Computed values

trigonal MgKPCl6 (space group P312, No. 149) (+2.4% biaxial strain in the (10-10) plane) was studied in DFT (r2SCAN), where its average volume per atom equals 28.1 Å3/atom. Within DFT (r2SCAN), monoclinic Pt2YCa (space group C2, No. 5) is found to have a unit cell dimension a of 3.863 Å, a b lattice parameter of 10.64 Å, a length of lattice vector c of 4.355 Å, a mass density of 9.633 g/cm3, an average nearest-neighbor distance ⟨dNN⟩ of 2.870 Å and an average bond length from Y to its 7 closest atoms of 2.992 Å. rhombohedral ErCsS2 (space group R-3m, No. 166) (-1.2% biaxial strain in the (0001) plane) was studied in PBEsol+SOC, where its magnetic moment per atom equals 0.72 Bohr magnetons per atom. Within HSE06+D3, triclinic C2INO (space group P-1, No. 2) (remark: without LO-TO splitting) is found to have a highest-frequency Γ mode without LO–TO splitting of 2368 cm⁻¹. wurtzite gallium mononitride was studied in hybrid DFT (HSE06), where its calculated direct gap Eg,dir equals 3.199 eV. When GaN (P63mc) is measured, the band gap is 3.4 eV (hexagonal). Within hybrid DFT (HSE06), orthorhombic TiLaNO2 (space group I2_12_12_1, No. 24) is found to have a calculated direct gap Eg,dir of 2.313 eV. cubic Mn4TiNb (space group F-43m, No. 216) was studied in mBEEF (remark: doubtful), where its magnetic moment per atom equals 0.91 Bohr magnetons per atom. tetragonal Fe3WSi2 (space group P4/mmm, No. 123) (-0.75% uniaxial strain along [100]) was studied in HSE12, where its average volume per atom equals 10.7 Å3/atom.